Crystal & Space group & Method & Volume [Å³/atom] \\
\hline
Ba$_{3}$B$_{16}$O$_{8}$ & C2 & r²SCAN & 10.9 \\
andalusite-type Al$_{2}$GeO$_{5}$ & - & r2SCAN+rVV10 & 11.2 \\
Nb$_{3}$Mg$_{5}$O$_{12}$ & R3c & GGA-PBEsol & 10.9 \\
MoZr$_{3}$N$_{5}$ & P$\bar{4}$ & r²SCAN & 12.6 \\
Ti$_{3}$B & Pnma & r²SCAN & 14.1 \\
SnCd$_{2}$Sc & P4/mmm & r2SCAN+rVV10 & 21.4 \\
ZrFeSi & P4/nmm & r²SCAN & 15.6 \\
CaFeSnP$_{3}$O$_{12}$ & R3c & r2SCAN+U & 13.2 \\